Calculated properties

With r2SCAN+rVV10, we obtain for GeS (100) [Pnma] on a CuAlO2 (01-12) [R-3m] substrate an ideal work of separation of 0.533 J/m^2, a shortest distance across the interface of 2.66 Å and an interface dipole potential of -0.0242 eV. With r2SCAN+rVV10, we obtain for Li (111) [Im-3m] on a Pm (0001) [P63/mmc] substrate an ideal work of separation of 1.29 J/m^2, a shortest distance across the interface of 3.05 Å and a Φ(film) − Φ(substrate) of -0.459 eV. With r2SCAN+rVV10, we obtain for MgS (100) [Fm-3m] on a BiVO4 (010) [C2/c] substrate an ideal work of separation of 1.05 J/m^2, a shortest distance across the interface of 2.09 Å and an interface dipole potential of -0.146 eV. Calculations on 4H SiC (0001)A on a BP (111)B [F-43m] substrate with r2SCAN+rVV10 yield an ideal work of separation of 5.59 J/m^2, a shortest distance across the interface of 1.74 Å and an interface dipole potential of -0.679 eV. With r2SCAN+rVV10, we obtain for NiSi (011) [Pnma] on an Ag3PS4 (110) [Pmn21] substrate (remark: this method failed a lab check: work of separation) an ideal work of separation of 1.25 J/m^2. With r2SCAN+rVV10, we obtain for CaS (100) [Fm-3m] on an YCuS2 (100) [Pnma] substrate an ideal work of separation of 0.616 J/m^2, a shortest distance across the interface of 2.65 Å and an interface dipole potential of -1.49 eV. With r2SCAN+rVV10, we obtain for LiBr (110) [Fm-3m] on a HfO2 (010) [Pbca] substrate an ideal work of separation of 1.35 J/m^2, a shortest distance across the interface of 1.84 Å and an interface dipole potential of 0.322 eV. Calculations on Ba2BiSbO6 (11-20) [R-3] on an InP (110) [F-43m] substrate with r2SCAN+rVV10 yield an ideal work of separation of 1.03 J/m^2, a shortest distance across the interface of 1.61 Å and an interface dipole potential of -0.714 eV. With r2SCAN+rVV10, we obtain for Xe (100) [Fm-3m] on an Ag2BaSnS4 (001) [I222] substrate an ideal work of separation of 0.127 J/m^2, a shortest distance across the interface of 3.87 Å and an interface dipole potential of -0.172 eV. Calculations on Dy2O3 (110) [Ia-3] on a GeTe (11-20) [R3m] substrate with r2SCAN+rVV10 yield an ideal work of separation of 0.842 J/m^2, a shortest distance across the interface of 1.85 Å and an interface dipole potential of -1.69 eV. Calculations on P63/mmc Hf(0001) on R-3c Ga2O3(0001) with r2SCAN+rVV10 (remark: this method failed a lab check: work of separation) yield an ideal work of separation of 3.20 J/m^2. With r2SCAN+rVV10, we obtain for YSi2 (001) [I41/amd] on an Ir2P (100) [Fm-3m] substrate, fit 2 an ideal work of separation of 5.26 J/m^2, a shortest distance across the interface of 2.25 Å and a Φ(film) − Φ(substrate) of -0.580 eV. With r2SCAN+rVV10, we obtain for I4mm BaSrTi2O6(110) [perovskite (100)] on F-43m GaAs(100), fit 2 an ideal work of separation of 1.33 J/m^2, a shortest distance across the interface of 1.87 Å and an interface dipole potential of -0.257 eV. With r2SCAN+rVV10, we obtain for TiO (20-1) [C2/m] on a PtSn (10-11) [P63/mmc] substrate an ideal work of separation of 3.56 J/m^2, a shortest distance across the interface of 2.54 Å and a Φ(film) − Φ(substrate) of -2.13 eV. Calculations on ZrC (100) [Fm-3m] on an AlInN2 (010) [Pmc21] [wurtzite (10-10)] substrate with r2SCAN+rVV10 (remark: this method failed a lab check: work of separation) yield an ideal work of separation of 1.52 J/m^2. With r2SCAN+rVV10, we obtain for Ti2AlN (0001) [P63/mmc] on a Si3N4 (10-10) [P31c] substrate (remark: this method failed a lab check: work of separation) an ideal work of separation of 4.53 J/m^2. Calculations on Bi (0001)/thortveitite-type Y2Si2O7 (111) with r2SCAN+rVV10 (remark: this method failed a lab check: a work of adhesion's change between two substrates) yield an ideal work of separation of 0.370 J/m^2 and an effective work of adhesion min(W_sep, 2γ_metal) of 0.368 J/m^2. With r2SCAN+rVV10, we obtain for Ge3N4 (10-10) [P31c] on a CdS (110) [F-43m] substrate an ideal work of separation of 1.38 J/m^2, a shortest distance across the interface of 2.18 Å and an interface dipole potential of -0.237 eV. Calculations on Ag (111) [Fm-3m] on a MgAl2O4 (111) [Fd-3m] substrate, fit 3 with r2SCAN+rVV10 (remark: this method failed a lab check: work of separation) yield an ideal work of separation of 1.71 J/m^2. With r2SCAN+rVV10, we obtain for P6422 TaSi2(0001) on P63/mcm Zr5Al3C(0001) an ideal work of separation of 3.72 J/m^2, a shortest distance across the interface of 2.43 Å and a Φ(film) − Φ(substrate) of 0.111 eV. With r2SCAN+rVV10, we obtain for Pm-3n V3Sn(110) on Im-3m W(110), fit 3 an ideal work of separation of 5.96 J/m^2, a shortest distance across the interface of 2.48 Å and a Φ(film) − Φ(substrate) of -1.19 eV. With r2SCAN+rVV10, we obtain for Al (111) [Fm-3m] on a RuGa2 (111) [Fddd] substrate, fit 3 (remark: this method failed a lab check: work of separation) an ideal work of separation of 2.07 J/m^2. Calculations on PrH2 (111) [Fm-3m] on a Co2AlSi2 (0001) [P-3m1] substrate with r2SCAN+rVV10 yield an ideal work of separation of 2.63 J/m^2, a shortest distance across the interface of 1.78 Å and a Φ(film) − Φ(substrate) of -2.19 eV. Calculations on HfB12 (100) [Fm-3m] on a WP2 (010) [Cmc21] substrate with r2SCAN+rVV10 yield an ideal work of separation of 1.96 J/m^2, a shortest distance across the interface of 1.88 Å and a Φ(film) − Φ(substrate) of -0.418 eV.